Computed values

According to r²SCAN+rVV10 in VASP, AlMe3 adsorbed on a free monolayer of h-BN (molecular adsorbate, areal density 0.74 nm⁻²) (remark: not checked against measurements; counts from the monomer, though the vapour can be largely dimers) has an adsorption energy (negative if bound) of -0.60 eV.